* Ta2N in P-31m, Sn on N's site, the lowest of the inequivalent sites, rich limits set by the pure elements or spontaneous vacancies, ignoring other compounds: optB86b-vdW on r²SCAN geometries (remark: not checked against measurements) solution energy (Ta-rich, Sn from bulk Sn) 7.09 eV, solution energy (N-rich, Sn from bulk Sn) 10.18 eV
* hexagonal WC in P-6m2, Ag dopant on a W site, chemical-potential range limited by precipitation of the pure elements or by vacancies forming spontaneously, without other compounds as competing phases: r²SCAN (remark: not checked against measurements) solution energy (W-rich, Ag from bulk Ag) 5.84 eV, solution energy (C-rich, Ag from bulk Ag) 5.38 eV
* low-k organosilicate glass (SiCOH) with a 2:3 CH3:Si ratio (Si27C18O45H54 supercell), one Ar atom, energetically preferred site in one glass model, centered 2.9 Å from the nearest atom of the unperturbed network, closest approach Ar–H at 3.01 Å: rev-vdW-DF2 on r²SCAN+rVV10 geometries (remark: not checked against measurements; the glass is a bond-switching model) solution energy (from the free gas, negative if bound) -0.18 eV
* cubic CoSi2 in Fm-3m, Al dopant on a Si site, chemical-potential range limited by precipitation of the pure elements or by vacancies forming spontaneously, without other compounds as competing phases: r²SCAN (remark: not checked against measurements) solution energy (Co-rich, Al from bulk Al) -0.39 eV, solution energy (Si-rich, Al from bulk Al) 0.23 eV
* orthorhombic Mo2C in Pbcn, Co dopant on a Mo site, chemical-potential range limited by precipitation of the pure elements or by vacancies forming spontaneously, without other compounds as competing phases: RPBE on r²SCAN geometries (remark: not checked against measurements) solution energy (Mo-rich, Co from bulk Co) 1.09 eV, solution energy (C-rich, Co from bulk Co) 0.82 eV
* IrAl in Pm-3m, S trapped at a vacancy of Ir, S next to 8 Al and 1 Ir, including the vacancy's formation, S taken from S2 gas, removed Ir referred to the pure element: RPBE on rescaled r²SCAN geometries (remark: not checked against measurements; the real crystal is probably full of vacancies, unlike this ideal one) solution energy (without zero-point energy) 2.94 eV, solution energy (with zero-point energy from r2SCAN) 2.96 eV
* cubic TiN in Fm-3m, S interstitial, energetically most favorable site, S dislodges N and takes its place, 6 Ti and 6 N around S, host N moved off regular sites, for H2S decomposing to dissolved S and free H2: r²SCAN+rVV10 on rescaled r²SCAN geometries (remark: not checked against measurements; the small cell strains the interstitial, raising its energy) solution energy (without zero-point energy) 7.49 eV, solution energy (with zero-point energy from r2SCAN) 7.43 eV
* Ru_i in a-C:H with 36 at.% H, charge state q = +1, electron chemical potential at midgap, average over the cells' most stable sites: DD-PBE0 on r²SCAN geometries (remark: not checked against measurements; the glass is a bond-switching model) solution energy (against a free Ru atom) -2.23 eV
* hexagonal Ti3SiC2 in P6_3/mmc, Cu dopant on a Ti site, most favorable crystallographically distinct site: PBEsol on r²SCAN geometries (remark: not checked against measurements) solution energy (against bulk Cu and bulk Ti) 3.81 eV
* tetragonal MoSi2 in I4/mmm, Ru interstitial: r²SCAN (remark: not checked against measurements; may not be converged with the cell's size) solution energy (against bulk Ru) 5.50 eV
* cubic RhAl in Pm-3m, bound C–vacancy pair, with the vacancy on the Al site,, relative to the vacancy-free host, C adjacent to 1 Al and 4 Rh, CH4 as C source and H2 as by-product, pure Al as reservoir for the removed Al: PBEsol on rescaled r²SCAN geometries (remark: not checked against measurements) solution energy (without zero-point energy) 7.07 eV, solution energy (with zero-point energy from r2SCAN) 6.51 eV
* cubic W in Im-3m, B interstitial, minimum-energy position, 6 W around B, α-B (rhombohedral) as the B source: RPBE on rescaled r²SCAN geometries (remark: the same calculation in r2SCAN missed its lab check on heats of solution) solution energy (without zero-point energy) 2.03 eV